DFT results

- Mg4NbRh5 [P4/mmm]: r²SCAN ⟨q_Bader⟩(Mg) 1.58 e, ⟨q_Bader⟩(Nb) 1.36 e, ⟨q_Bader⟩(Rh) -1.54 e